Formula & Space group & Case & Theory & Remark & CBM effective mass [m_e] & measured \\
\hline
MgSnF$_6$ (magnesium hexafluorostannate) & Fm$\bar{3}$m, cubic & - & LDA+U & - & 1.20 & - \\
SrCa$_3$SiGe & Cm, monoclinic & - & PBEsol & - & 0.19 & - \\
C$_4$Cl$_3$CoO$_4$Si & R3, rhombohedral & - & rev-vdW-DF2 & - & 4.68 & - \\
Cs$_2$Te$_3$ & Cmc2$_1$, orthorhombic & - & AM05 & - & 0.47 & - \\
SiGe & P3m1 & - & HSE06 & - & 0.27 & - \\
LiCuZnHfS$_4$ & P222, orthorhombic & - & HSE06 & - & 0.50 & - \\
W$_3$MoO$_{12}$ & I4mm, tetragonal & at 12 GPa & HSE06 & doubtful & 0.27 & - \\
Cu$_2$CdTiSeS$_3$ & P1, triclinic & - & LDA & - & 0.73 & - \\
SnZrBr$_6$ & C2/m, monoclinic & - & rev-vdW-DF2 & doubtful & 1.29 & - \\
SnMgSe2 & Pmc21 & on the lattice of PbMgSe2 & PBEsol & - & 0.53 & - \\
Ga$_4$AlAs$_5$ & I$\bar{4}$, tetragonal & +1.5% biaxial strain in the (001) plane & LDA & - & 0.04 & - \\
C4H4N2O3 & P-1 & - & rVV10 & doubtful & 2.44 & - \\
Sc2Ge2O7 & C2/m & on the lattice of Sc2Si2O7 & PBEsol & - & 0.54 & - \\
Bi2Te3 & P-3m1 & - & rev-vdW-DF2 & - & 0.10 & Bi2Te3 (tetradymite, R-3m): electron mass 0.58 m_e (density-of-states) \\
Ba$_2$CaMoO$_6$ & C2/m, monoclinic & - & HSE06 & doubtful & 0.86 & - \\
Ga$_3$AlPAs$_3$ & P3m1, trigonal & -1% biaxial strain in the (10-10) plane & SCAN+rVV10 & - & 0.14 & - \\
beta-cristobalite silicon(IV) oxide & I$\bar{4}$2d, tetragonal & - & optB88-vdW & - & 0.57 & SiO2 (amorphous): electron mass 0.5 m_e (film, tunnelling effective mass, thermally grown thin oxide, Fowler-Nordheim tunnelling) \\
C$_{22}$H$_{12}$Se$_4$ & P$\bar{1}$, triclinic & on the lattice of C22H12S4 & SG4 & - & 1.73 & - \\
ScHOSe & P2$_1$/m, monoclinic & on the lattice of LuHOSe & HSE06 & - & 1.05 & - \\
Sr$_3$As$_2$ (tristrontium diarsenide) & Fdd2, orthorhombic & - & HSE06 & - & 0.22 & - \\
Y$_2$NiZnO$_6$ & R$\bar{3}$, rhombohedral & on the lattice of Y2PdZnO6 & r2SCAN & - & 2.26 & - \\
CaGe$_2$S$_3$ & I4/mmm, tetragonal & - & HSE06 & - & 0.16 & - \\
LiBa2O6Br & Fm-3m & - & LDA & doubtful: the gap is so narrow that the bands may be inverted & 0.39 & - \\
SbOBr (antimonyl bromide) & P4/nmm, tetragonal & - & HSE12 & - & 0.35 & - \\